DFT results

Formula & Space group & System & experiment & Method & Result \\
\hline
ordered VMoS2Te0.5Se1.5 & Pm & - & - & rev-vdW-DF2 & volume 19 Å³/atom \\
In2Al & Fddd & (010) surface, 4.8 Å film & - & vdW-DF & density of states within about 0.2 eV of the Fermi energy 0.580 states/eV per atom \\
ordered ScZrSe0.5S2.5 & Pm & - & - & r2SCAN & crystallographic density D_x 3.803 g cm⁻³; avg. NN distance r_NN 2.600 angstrom; unit-cell parameter a 6.363 angstrom; b-axis length 6.299 angstrom; length of lattice vector c 6.413 angstrom; conventional unit-cell parameter β 119.7 degrees \\
zinc metasilicate (ZnSiO3) & Amm2 & - & ZnSiO3 (amorphous): density = 3.86 g/cm³ (glass) & HSE06 & unit-cell parameter a 2.885 angstrom; b-axis length 5.433 angstrom; length of lattice vector c 8.367 angstrom; crystallographic density D_x 3.582 g cm⁻³; avg. NN distance r_NN 1.698 angstrom; average distance from Si to its 4 nearest neighbors 1.649 angstrom \\
ThCr2Si2-type SrCo2Si2 (100) surface & I4/mmm & t_film = 3.9 Å & - & PBEsol & surface formation energy 1.7 J/m^2 \\
Rh4Ni5 (100) surface & I4/mmm & t_film = 15.5 Å & - & HSE06 & magnetic moment per atom 1.1 μB/atom \\
YMn2PN & Cmcm & Lu substituting for Y, 1 in 6 & - & PBEsol & density of states within about 0.4 eV of the Fermi energy 0.774 states/eV per atom; spin polarization P close to the Fermi level -14.31 %; total magnetization of the cell 5.917 μB; largest local spin magnetic moment μ_spin 0.627 μB \\
NaPoSe2 & I4_1/amd & - & - & PET-MAD-S 1.6 (machine-learned potential) & single-crystal elastic constant C44 12.30 GPa; VRH Poisson's ratio 0.285; longitudinal wave velocity of the polycrystalline aggregate 3.384 km/s; transverse acoustic velocity v_T in polycrystalline form 1.854 km/s; Debye temperature from elastic wave velocities 205.1 K \\